formula & space group & case & functional & total energy per atom referenced to zero strain [meV/atom] & mean in-plane stress (negative in compression) [GPa] \\
\hline
TaY2AsO8 & #8 & biaxially strained by -2% in the (100) plane & PET-OMAD-S (machine-learned potential) & 9.135 & -6.147 \\